YPS (space group Pnma)
functional: DFT-r2SCAN
mean Bader basin volume (Y): 14.0 Å³
mean Bader basin volume (P): 20.3 Å³
mean Bader basin volume (S): 24.8 Å³

Co2GeF8 (space group P-1)
functional: r2SCAN+U
formation energy: -2.45 eV per atom